Calculated properties

| crystal | symmetry | case | functional | third-order force as a percentage of the second-order force for classical thermal displacements | four-phonon percentage of the total scattering rate of heat-carrying phonons | coherences' conductivity κ_C as a percentage of total lattice thermal conductivity |
|---|---|---|---|---|---|---|
| MnSbSe₄ | P2/m, monoclinic | temperature: 300 K | r2SCAN+rVV10 | 19 | 5 | 1 |